Cd2ZnHgS2Se2 (space group P3m1), 3 + 3 superlattice by PBE -> volume 27 A^3/atom
RuSi₂ (space group #225) by PBEsol -> mass density 5.849 g/cm³, mean nearest-neighbour (NN) spacing 2.438 Å, a-axis lattice constant 5.631 Å, mean Ru–neighbor distance (8 nearest neighbors) 2.438 Å
CoNiCu (space group #156) by PBE -> electronic density of states near the Fermi level (within about 0.4 eV) 1.023 states/eV per atom, spin polarisation near the Fermi level -65.22 %, largest atomic spin magnetic moment 1.703 μ_B
SiGe (space group #187) by HSE06 -> computed E_g 1.0 eV [expt.: Si0.5Ge0.5 (alloy, amorphous): optical gap = 1.45 eV (film, hydrogenated a-Si,Ge:H, about 50 at.% Ge, glow discharge, Tauc plot)]
molybdenum disulfide, 2D slab, two monolayers stacked with a 180° twist, sulfur over hollow sites by r²SCAN -> computed E_g (direct) 1.879 eV
L10 PdPt, periodic 1/1 multilayer by MS2 -> direction-averaged Drude plasma frequency 7.858 eV, in-plane Drude plasma frequency 7.922 eV, c-axis unscreened plasma energy 7.729 eV, directionally averaged resistivity–mean free path product 4.314 10⁻¹⁶ Ω m², ρ_0λ within the basal plane 4.316 10⁻¹⁶ Ω m², bulk resistivity × MFP, c direction 4.311 10⁻¹⁶ Ω m²
CaSb2 (space group Cmcm) by PBEsol -> electronic density of states near the Fermi level (within about 0.4 eV) 0.315 states/eV per atom
GeSb2S4, sheet by PBE+SOC (remark: doubtful) -> electron affinity χ 5.0 eV
half-Heusler lanthanum platinum bismuthide by PET-OMat-S (machine-learned potential) -> volume 28 A^3/atom
NbSTe (space group R3m) by PBE+D3(BJ) -> electronic density of states near the Fermi level (within about 0.4 eV) 0.766 states/eV per atom
Pb₂SSe (space group #31) by MS2 (remark: doubtful: it includes the strain energy of another functional's geometry) -> heat of formation -0.5 eV/atom
HfTaZr₂Nb₂N₆ (space group #156), periodic 2/2 multilayer by r²SCAN -> electronic density of states near the Fermi level (within about 0.4 eV) 0.363 states/eV per atom